Calculated properties

VTaC in R3m, #160 by mBEEF -> basal-plane ρλ 14.67 10⁻¹⁶ Ω m², (ρλ)_c 11.72 10⁻¹⁶ Ω m²